Substitutional antimony on the silicon site in akimotoite (MgSiO3) (R-3) (substituted fraction x = 1/8) was studied in r2SCAN (remark: doubtful), where its substitution energy equals 7.1 eV. Within LDA, substitutional zinc on the cadmium site (site 1 of 2) in Cd2HgTe3 (Pmn21) (substituted fraction x = 1/8) is found to have a theoretical gap between filled and empty levels of 0.000 eV. Ta3NbW5 (Imm2) was studied in r2SCAN-L (remark: doubtful: it includes the strain energy of another functional's geometry), where its energy of mixing from Nb4W5 and Ta4W5 in the I4/mmm structure equals 0.228 meV/atom. Within PET-OMat-S (machine-learned potential), Bi substituting for Ti (14-fold site) in Ti2Ni (Fd-3m) (1 in 16) is found to have a substitution energy of 0.4 eV. Within HSE06, ordered CuIn0.5Al0.5S2 (Fmm2) (remark: doubtful: a label or description may not fit the structure that was computed) is found to have a lattice constant a of 7.668 Å and a lattice constant b of 7.664 Å. Within r2SCAN, the (110) surface of Co2Ni (I4/mmm) (5.2 Å film) is found to have a density of states within about 0.2 eV of the Fermi level of 0.783 states/eV per atom, a spin polarisation near the Fermi level of -66.83 % and a largest spin moment on one atom of 2.017 μB. Within MACE-MPA-0 (machine-learned potential), substitutional cobalt on the bismuth site in GeBi2Te4 (R-3m) (substituted fraction x = 1/8) (remark: doubtful: it includes the strain energy of another functional's geometry) is found to have a substitution energy of 1.3 eV. Within HSE12s, a thin (11-20)-oriented layer of Zr2WVC4 (~8 Å thick, outermost Zr replaced by Ta) (remark: doubtful: the cells may differ in a second way, such as a distortion that only some of them made, so their differences needn't come from the stated change) is found to have a work function of 4.1 eV.